| crystal | system | functional | remark | ⁶⁷Zn quadrupole coupling constant (C_Q) [MHz] |
|---|---|---|---|---|
| InGaZnO4 (amorphous, low density, 4.75 g/cm³) | Zn atom (bonded to 4 O at 1.89 to 2.10 Å), defect-free quenched configuration #5 | r²SCAN with semicore states | such values missed their lab check; a learned potential made the glass | -27.8 |